Simulation summary

| Crystal | Space group | System | Theory | Result |
|---|---|---|---|---|
| trigonal Ac2NOCl | P3m1 | - | optPBE-vdW | theoretical widest gap near the Fermi level 1.748 eV; theoretical gap between filled and empty levels 1.748 eV |
| LaTlI | - | sheet | optB88-vdW | ionization energy 4.33 eV |